Computed values

crystal  case  method  remark  migration barrier along the easiest direction, referenced to bulk [eV]  migration barrier in the easiest direction minus the bulk's, plus the segregation energy [eV]
diffusion of the Al self-interstitial along the coincidence interface of RuAl(110) with N-terminated TiN(111)  matched at 13:21 surface cells, rotated by 11.3°, TiN strained by 1.7% and -1.2%  RPBE  the same calculation in r2SCAN missed its lab check; an idealized interface; the defect's lowest form includes an antisite, and might come apart; a path might leave an antisite behind  1.31  -1.36
diffusion of the interstitial C along the Σ3 (112)[1-10] symmetric tilt grain boundary in fluorite CoSi2  -  DFT (PBEsol)  not checked against measurements; some host atoms leave their sites in the lowest form; the defect's lowest form includes an antisite, and might come apart  -0.46  -1.08
diffusion of the B interstitial or interstitialcy along the Σ9 (221)[1-10] symmetric tilt grain boundary in diamond-cubic Si  charge 0  r2SCAN meta-GGA  not checked against measurements; a filled level lies in the conduction band, so the defect's own charge may not be the cell's  0.81  -0.22
diffusion of the Ni self-interstitial along the coincidence interface of Si-terminated NiSi2(111) with N-terminated TiN(111)  matched at 7:12 surface cells, rotated by 10.9°, TiN strained by -2.8% and -2.8%  DFT (PBEsol)  the same calculation in r2SCAN missed its lab check; an idealized interface; a path might leave an antisite behind  -0.51  -1.90
diffusion of the interstitial F along the coherent interface of C54 TiSi2(001) with O-terminated α-quartz SiO2(0001)  matched at 1:1 surface cells, rotated by 0.1°, SiO2 strained by -2.9% and -3.4%, with a the shortest axis and c the longest  DFT (PBEsol)  the same calculation in r2SCAN missed its lab check; an idealized interface; some host atoms leave their sites in the lowest form  1.33  -2.40